Hf(HI)NI3(ads) → HfNI3(ads) + HI(ads) on mixed-terminated (Hf/N) HfN(100) was studied in optB88-vdW//rev-vdW-DF2 (remark: the same calculation in rev-vdW-DF2 missed its lab check; freeing the products takes more than this barrier; only an estimate, as no saddle converged; a reactant or product has no intact minimum), where its energy barrier for the surface reaction from the adsorbed initial state equals 0.30 eV.

Y_Hf–Y_Hf in monoclinic hafnia (P2_1/c) (charge -1, spin 1/2, about C1 symmetry, nucleus: Y with 7 O at 2.17 to 2.34 Å, part of the defect, 2.33 Å from the atom with the most spin) was studied in r2SCAN on HSE06 geometries (remark: a lower, rearranged state exists), where its integrated spin magnetization in the atom's Voronoi volume equals -0.006 electrons.

Pd_Al at the (112)[1-10] symmetric tilt grain boundary in θ-CuAl2 (0.83 nm² per solute atom) was studied in RPBE (remark: not checked against measurements), where its segregation energy at the most stable site, relative to a substitutional site in bulk CuAl2 (negative = favorable segregation) equals -0.75 eV.

Within RPBE ΔSCF on r2SCAN+rVV10 geometries, a surface O atom (bonded to 3 Ti, and to Ti of the adsorbate; level with the adsorbate-free surface's top heavy atom; one of 3 alike) beside the adsorbed product of the step O-H* + TiCl4 → O-TiCl3* + HCl on TiN(111), with a full layer of O in the places of the next N, and H on one O in three (coverage 1.08 per nm²) (remark: its lab check passed, but had no case like this; an idealized termination; the product may have lower forms) is found to have an O 1s core-level binding energy (CLBE, Fermi-level reference, aligned to one measured peak) of 530.45 eV.